First-principles data

| crystal | symmetry | theory | formation energy from the elements [eV per atom] |
|---|---|---|---|
| URhGa₅ | No. 123 | r2SCAN | -0.55 |
| WRu₃In₂ | No. 65 | r2SCAN | -0.03 |
| Mg₂ScSbO₆ | No. 146 | r2SCAN+rVV10 | -2.81 |
| PtSnS | No. 198 | r2SCAN+rVV10 | -0.68 |